DFT results

compound	symmetry	case	theory	remark	result
Ag4SnSiS2Te4	Cm	+3.6% uniaxial strain along [010], other dimensions held	PBEsol	-	E_strain 6.807 meV per atom; uniaxial stress (tension positive) 2.266 GPa
monoclinic H₄FeO₂Cl₂	C2/m, No. 12	+3% uniaxial strain along [001]	PBEsol	doubtful	E_strain 0.891 meV per atom